First-principles data

Sc5RhAg4 (P4/mmm), (101) surface, 9.7 Å film by HSE06 -> density of states within about 0.2 eV of the Fermi level 0.565 states/eV per atom
HfZrCS (P6_3mc), neutral interstitial zirconium (Zr_i), supercell of 32 atoms by r2SCAN -> largest shift of a host atom 1.861 Å
niobium vanadium germanide (Nb4VGe3) (I4/mcm), (100)-oriented surface, 10.0-Å-thick slab by r2SCAN -> mean distance to the nearest neighbour 2.598 Å, distance between the film's outermost nuclei 9.238 Å, shortest distance between two atoms 2.507 Å
intermetallic Mg2CoSn(0001) surface (P6_3/mmc), 8.6-Å-thick slab by PBEsol+DMFT -> largest lasting moment of a d shell in the paramagnet 0.184 μB, largest instantaneous moment of a d shell 1.325 μB, mass enhancement of the quasiparticles 1.356
sodium cobalt tin oxide (Na2CoSnO4) (P2/m), bismuth substitutional on tin (Bi_Sn), site fraction 1/4 by LDA (remark: doubtful) -> calculated widest gap near the Fermi level 0.392 eV
niobium vanadium molybdenum silicide (NbVMoSi) (Ama2) by r2SCAN -> mean distance from Nb to its 14 nearest neighbours 2.848 Å
intermetallic ScNi4Cu (F-43m), neutral nickel vacancy defect (Vac_Ni), supercell of 24 atoms by HSE03 (remark: doubtful: the cells may be in different spin or electronic states, so their differences needn't come from the stated change) -> density of states within about 0.4 eV of the Fermi level 0.332 states/eV per atom
rubidium manganese iodide (Rb2MnI6) (Fm-3m), neutral interstitial rubidium (Rb_i), 36-atom supercell, referenced to the pure elements by MS1 (remark: doubtful: it includes the strain energy of another functional's geometry) -> formation energy -1.84 eV
intermetallic Ni3In4(110) surface (C2/m), 7.8-Å-thick slab by HISS (remark: doubtful: it includes the strain energy of another functional's geometry) -> surface energy 1.19 J/m2
titanium nickel silicide (Ti2Ni3Si4) (Cmce), (110)-oriented surface, 4.7-Å-thick slab by PBEsol -> density of states within about 0.2 eV of the Fermi level 0.826 states/eV per atom
intermetallic Pt5PdZn2 (Pbam) by r2SCAN -> density of states within about 0.4 eV of the Fermi level 0.767 states/eV per atom
titanium nickel antimonide (TiNi12Sb3) (P4/mmm) by r2SCAN -> formation energy -0.18 eV/atom